Calculated properties

Compound & Space group & Theory & Result \\
\hline
monoclinic Na₂AlGaSi₄O₁₂ & C2 & GGA-PBE & average distance from Al to its 6 nearest neighbors 1.956 angstrom; average distance from Ga to its 6 nearest neighbors 2.021 angstrom \\
orthorhombic Sc$_{3}$AlInN$_{5}$ & Imm2, #44 & LDA & average distance from Al to its 6 nearest neighbors 2.132 angstrom \\
Sc3AlIn2N6 & Pmm2 & GGA-PBEsol & average distance from Al to its 6 nearest neighbors 2.181 angstrom \\
monoclinic YSc$_{4}$Al$_{2}$N$_{7}$ & Cm, #8 & GGA-PBEsol & average distance from Al to its 6 nearest neighbors 2.161 angstrom \\